formula & space group & case & theory & remark & result \\
\hline
gas-phase dissociative electron attachment e⁻ + SnH(NMe2)2 → Sn(NMe2)2⁻ + H & - & - & r2SCAN-D4//ωB97X-D3(BJ) & not checked against measurements & thermochemical threshold energy at 0 K 0.75 eV \\
alpha-quartz SiO$_2$ & - & germanium-boron pair (GeSi–BSi), charge 0, spin 1/2, about C1 symmetry, nucleus: Si with 4 O at 1.61 Å, 4.26 Å from the atom with the most spin & HSE & - & net spin on the atom (in its Voronoi cell) 0.000 electrons \\
unsupported (010) nanosheet comprising 7 cationic layers of orthorhombic Pca21-HfO$_2$ & - & polar axis along c, clean surfaces & PBEsol on r2SCAN+rVV10 geometries & not checked against measurements & surface energy (mean of both faces) 2.0 J/m2; energy relative to the bulk monoclinic (P21/c) phase 528.4 meV per cation; energy of the crystal that it was cut from relative to the bulk monoclinic (P21/c) phase 60.0 meV per cation; magnitude of the difference between its faces' vacuum levels 0.18 eV \\
gas-phase reaction [AlCl2(OtBu)]2 → 2 AlCl2(OtBu) & - & - & a collision-limit estimate on ωB97M(2)//PBE0-D3(BJ) & not checked against measurements & log10 of an upper bound on the high-pressure rate constant in s⁻¹ (200 °C) -12.7; log10 of an upper bound on the high-pressure rate constant in s⁻¹ (300 °C) -6.8; log10 of an upper bound on the high-pressure rate constant in s⁻¹ (400 °C) -2.6 \\
reaction in water in which HO$_2$⁻ oxidizes the Si-H bond of SiH$_2$(GeH$_3$)-H (a molecular model of SiGe) & - & 3 extra explicit H2O, [etchant] = 1 M, multistep oxidation pathway & DLPNO-CCSD(T)/CBS//B3LYP-D4 plus ωB97M-V/SMD solvation & this method missed its lab check & Gibbs energy of the reactant complex relative to the separated reactants (25 °C) 17.9 kJ/mol; Gibbs energy of the first transition state relative to the separated reactants (Si-O forms, 25 °C) 36.8 kJ/mol; Gibbs energy of the intermediate relative to the separated reactants (adduct, 25 °C) 13.4 kJ/mol; Gibbs energy of the second transition state relative to the separated reactants (H-O forms, Si-H breaks, O-O breaks and H transfer, 25 °C) 69.2 kJ/mol; Gibbs energy of the product complex relative to the separated reactants (25 °C) -430.7 kJ/mol \\
wurtzite AlN with Mg on 16.7% of the cation sites and Ta on 8.33% of the cation sites & - & (0001) film at 0% biaxial strain, one quasi-random Al36Mg8Ta4N48 cell, lowest unconstrained path found for polarization reversal in 48 formula units & HSE06 on r2SCAN+rVV10 geometries & not checked against measurements & switching barrier 79.3 meV per formula unit \\
Ir & Fm$\bar{3}$m & freestanding 1.78-nm-thick (111)-oriented thin film, thickness: 8 atomic layers, top-side adsorbate: ordered F at 7.8 atoms/nm², temperature: 300 K, transport direction: [1$\bar{2}$1] & PBEsol + non-self-consistent spin-orbit coupling on rescaled r2SCAN geometries & not checked against measurements & ballistic conductance per width (Fermi level shifted by -0.2 eV) 33.7 G₀/nm; ballistic conductance per width (Fermi level shifted by -0.1 eV) 33.3 G₀/nm; ballistic conductance per width (Fermi level shifted by +0.1 eV) 32.0 G₀/nm; ballistic conductance per width (Fermi level shifted by +0.2 eV) 30.8 G₀/nm \\
gaseous CH3CF3 & - & name: 1,1,1-trifluoroethane & PBE0-D3(BJ)//ωB97X-D3(BJ) & - & vertical ionization energy 13.47 eV; adiabatic ionization energy 12.13 eV \\
gaseous InMe3(py) & - & name: trimethyl(pyridine)indium & B2GP-PLYP-D3(BJ)//ωB97X-D3(BJ) & not checked against measurements & vertical ionization energy 8.07 eV; adiabatic ionization energy 7.05 eV; vertical electron affinity -0.02 eV; adiabatic electron affinity 0.45 eV; anion vertical detachment energy 0.68 eV \\
reaction MoO2(acac)2* → MoO2(acac)* + acac* on Mo(111) & - & acac: acetylacetonate & r2SCAN+rVV10//rev-vdW-DF2 & the same calculation in rev-vdW-DF2 missed its lab check; no saddle, as the path falls straight to the products & energy of the proposed path's top above the adsorbed reactant 0.08 eV; energy of the proposed path's top relative to the gas-phase reactant -7.66 eV \\
4H-SiC & P63mc & interstitial W, net spin 1 μB at charge +1 and 0 μB at charge 0 & HSE & from an extrapolated curve; such barriers missed their lab check, and real ones can be far lower & classical capture barrier from the configuration-coordinate curves (hole capture at charge 0) 1.59 eV \\
bare Ru(0001) & - & surface Ru atom (bonded to 9 Ru, and to Mo of the adsorbate; 0.1 Å below the adsorbate-free surface's top heavy atom) beside intact adsorbed MoO2Cl2, coverage 0.99 per nm² & r2SCAN on r2SCAN+rVV10 geometries & partly dissociated, with a bond stretched by over 18%; at best metastable, as a reacted form is lower & Bader charge of Ru (ground state) -0.03 e; Bader charge of Ru (with the core hole, counting its charge) -0.33 e \\
Si(111) with one F on each top Si atom & - & etch step ClF(g) → Cl (on the site's own Si) + F (on the site's own Si), with the surface's Si-Si (the named bond) and Si-F parted (the first reaction of ClF near the Si-Si back bond of (*Si)3SiF), lateral cell area of 1.15 nm² & HSE06-D3(BJ)//r2SCAN+rVV10 with a CCSD(T) cluster correction & r2SCAN+rVV10 missed its lab check on barriers; another bond may react more easily & activation barrier (from the adsorbed state) 0.92 eV; transition-state energy (relative to the separated reactants) 0.84 eV; reverse barrier 4.70 eV; overall barrier (largest rise from any state to a later one) 0.92 eV \\
CH$_2$* → CH* + H* on the Si/Ti-terminated C54-TiSi$_2$(131) surface (lattice parameters a < b < c) & - & - & harmonic transition-state theory on r2SCAN+rVV10//rev-vdW-DF2 & the same calculation in rev-vdW-DF2 missed its lab check on barriers & log10 of the forward rate constant in s⁻¹ (200 °C) 4.8; log10 of the forward rate constant in s⁻¹ (300 °C) 6.2; log10 of the forward rate constant in s⁻¹ (400 °C) 7.3; log10 of the backward rate constant in s⁻¹ (300 °C, per site at unit coverages) 6.8 \\
amorphous In-Ga-Zn-O (In:Ga:Zn = 1:3:2) & - & Zn atom (neighbours O at 1.90, 2.09, 2.11 and 2.43 Å; H at 1.67 Å; nearest metal In at 2.94 Å; 1.67 Å from the defect) at an O vacancy holding one H (charge -1; as H on metal; the missing O was bonded to 1 In and 2 Ga; nearest metals Ga at 1.5 Å, Ga at 1.7 Å, In at 2.7 Å, Zn at 3.1 Å and In at 3.5 Å) & LAK on r2SCAN geometries & such values missed their lab check; a learned potential made the glass; metals trap two of the electrons, and in HSE06 such forms are almost never as stable as charge +1 & quadrupole coupling C_Q of ⁶⁷Zn -33.4 MHz; field-gradient asymmetry η 0.38 \\
the La vacancy on Si-terminated ThSi2-type LaSi2(112) & - & ideal cut, lowest-energy termination & r²SCAN & not checked against measurements; this ideal face wouldn't be stable in equilibrium & effective formation energy (against the bulk, stoichiometric crystal at 300 °C) 0.48 eV \\
gas-phase reaction NbCl4(OEt) → NbCl4 + OEt & - & - & PBE0-D3(BJ) & - & Nb-O distance to the leaving ligand in the reactant 1.831 Å; total Wiberg-Mayer bond order to the leaving ligand 1.16; relaxed force constant of the bond that breaks 444 N/m; Bader charge on the leaving ligand in the reactant -0.41 e; electronic dissociation energy to unrelaxed fragments 403 kJ/mol \\
Co & P6$_3$/mmc & (0001) cleavage through a layer of substitutional Ti on Co sites, Γ_Ti = 4.78 nm⁻² (1 per 4 primitive 2D cells), cell charge q = 0, cleaved between atomic planes spaced by 1.98 Å & r2SCAN+rVV10 on rescaled PBEsol geometries & the same calculation in PBEsol missed its lab check & change in the relaxed work of separation per Ti atom (its segregation energy from the crystal to the new surface, negative if it embrittles) -0.15 eV; relative change in the relaxed work of separation (from the pure crystal's) -2.2 % \\
underdense amorphous InGaZnO$_4$ of density 4.75 g/cm³ & - & In atom (with a share of the trapped electrons; neighbours O at 2.14, 2.20 and 2.38 Å; nearest metal Zn at 2.75 Å; 3.74 Å from the defect) at an O vacancy holding one H (charge -1; as H on metal; the missing O was bonded to 2 In and 1 Ga; nearest metals Ga at 1.7 Å, In at 1.9 Å, Ga at 3.3 Å, Zn at 3.6 Å and In at 3.7 Å) & HSE06 on r2SCAN geometries & such values missed their lab check, which had only other elements; a learned potential made the glass; it may ionize in a larger cell; metals trap two of the electrons, and in HSE06 such forms are almost never as stable as charge +1 & quadrupole coupling C_Q of ¹¹⁵In 266 MHz; field-gradient asymmetry η 0.70 \\
rutile TiO2 & P42/mnm & interstitial H next to interstitial H, charge +1, spin 1/2, about C1 symmetry, nucleus: Ti with 6 O at 1.99 to 2.04 Å, with the most spin & HSE & not checked against measurements; this charge is never the stable one & quadrupole coupling eQVzz/h of ⁴⁷Ti 32.0 MHz; field-gradient asymmetry η 0.13 \\
Al(CH$_3$CH(CH$_2$)CH$_3$)I2/Al$_3$Ta(110) (Al-terminated) & - & - & rev-vdW-DF2 & this method missed its lab check & adsorption energy (negative if bound) -2.33 eV; formation energy (against Al(s), CH4(g), HI(g) and H2(g)) -1.73 eV \\
[CeO(H$_2$O)$_6$]²⁺ dissolved in water & - & pentagonal-bipyramidal environment, total spin 0 & B3LYP-D4/C-PCM with no outer waters & - & O-H bond length of the most positive H 0.971 Å; zero-point energy 374.8 kJ/mol; coordination number of Ce 7 \\
TiN & Fm-3m & in uniaxial strain normal to (111), lateral lattice held & GGA-PBEsol & - & true tensile stress (at 1.2% tensile strain) 6.30 GPa; true tensile stress (at 3% tensile strain) 15.2 GPa; true tensile stress (at 6% tensile strain) 28.5 GPa; true tensile stress (at 9% tensile strain) 40.4 GPa; true tensile stress (at 12% tensile strain) 50.9 GPa \\
bixbyite In$_2$O$_3$ & - & indium-site sodium (NaIn), charge -1, spin 1/2, on the In site with 6 O at a mean 2.18 Å, about C1 symmetry, nucleus: Na with 6 O at 2.29 to 2.48 Å, part of the defect, 2.48 Å from the atom with the most spin & PBEsol on HSE06 geometries & this charge is never the stable one; the isotropic part lacks core polarization & isotropic ²³Na hyperfine coupling a -4.17 MHz; axial ²³Na hyperfine coupling b (A∥ = a + 2b) 0.76 MHz \\
Cu dissolved interstitially in amorphous silicon nitride SiN:H with 20% H & - & charge state q = 0, lowest-energy site per supercell, averaged over supercells & DD-PBE0 on r2SCAN geometries & not checked against measurements; the glass is a bond-switching model; the glass settled further in some cells; the guest binds to a flaw of the glass in some cells & solution energy (against a free Cu atom) -0.97 eV \\
GaMg$_2$ & P$\bar{6}$2c & relaxed using the r2SCAN functional & PBEsol + Boltzmann transport with a constant mean free path & not checked against measurements & transverse orbital magnetoresistance Δρ/ρ (averaged over three axes, with field times mean free path at 100 T nm) 6.1 %; transverse orbital magnetoresistance Δρ/ρ (averaged over three axes, with field times mean free path at 1000 T nm) 120 %; longitudinal orbital magnetoresistance Δρ/ρ (averaged over three axes, with field times mean free path at 100 T nm) 2.5 %; longitudinal orbital magnetoresistance Δρ/ρ (averaged over three axes, with field times mean free path at 1000 T nm) 31 % \\
the aqueous cleavage of the Si-N bond of Si(NH2)3-NH2 (a cluster model of silicon nitride) by water & - & 3 further explicit waters, in pure water, associative path & ωB97M-V/SMD//B3LYP-D4 & this method missed its lab check; ωB97M-V's Si-N barriers are far below those from measured etch rates & gas-phase electronic part of the Gibbs energy barrier at 25 °C 34.0 kJ/mol; continuum solvation part of the Gibbs energy barrier at 25 °C -6.7 kJ/mol; zero-point part of the Gibbs energy barrier at 25 °C 5.0 kJ/mol; thermal enthalpy part of the Gibbs energy barrier at 25 °C -0.9 kJ/mol; entropic (-TΔS) part of the Gibbs energy barrier at 25 °C 43.4 kJ/mol \\
gas-phase reaction HfCl3(NMe2) → HfCl3 + NMe2 & - & - & a collision-limit estimate on CCSD(T)//PBE0-D3(BJ) & not checked against measurements & log10 of an upper bound on the high-pressure rate constant in s⁻¹ (200 °C) -26.2; log10 of an upper bound on the high-pressure rate constant in s⁻¹ (300 °C) -18.4; log10 of an upper bound on the high-pressure rate constant in s⁻¹ (400 °C) -12.8 \\
Σ37 (743)[-111] symmetric tilt grain boundary in CsCl-type IrAl & - & - & GGA-PBEsol & not checked against measurements; may depend on the cell's size & grain boundary energy 1.139 J/m² \\
supported Au_6 cluster on bare ZrN(100) & - & minimum-energy configuration found, non-reacted with the surface & r2SCAN+rVV10 & this method missed its lab check; a larger cell may hold a lower, longer shape & binding energy per atom against isolated adatoms (positive if bound) 0.09 eV; energy per atom relative to the bulk metal 0.21 eV; binding energy per atom against free atoms (positive if bound) 3.61 eV; energy to split into adsorbed clusters of 4 and 2 atoms 0.06 eV; energy to split into adsorbed clusters of 3 and 3 atoms 0.19 eV \\
pristine W(110) & - & reaction Hf(OtBu)4 → C16H35HfO4* + H* (by C-H scission; Hf(OtBu)4 = tetrakis(tert-butoxo)hafnium) at a full inhibitor layer of ethanol (bound by EtOH → C2H5O* + ½ H2; 6.7 per nm²), 1.48 nm² supercell, gas pressure 10 Pa & transition-state theory on rev-vdW-DF2//r2SCAN+rVV10 & not checked against measurements; a product has no bond to the surface, and might desorb; an unconfirmed saddle; assumes that the H is carried off; with estimated vibrations & log10 of the net rate per site in s⁻¹, ignoring competing reactions (150 °C) -31.1; log10 of the net rate per site in s⁻¹, ignoring competing reactions (250 °C) -26.6; log10 of the net rate per site in s⁻¹, ignoring competing reactions (350 °C) -23.5 \\
gas-phase ion-pair formation e⁻ + MoO2(acac)2 → MoO(acac)2⁺ + O⁻ + e⁻ & - & acac: acetylacetonato & B2GP-PLYP-D3(BJ)//ωB97X-D3(BJ) & not checked against measurements & thermochemical threshold energy at 0 K 9.75 eV \\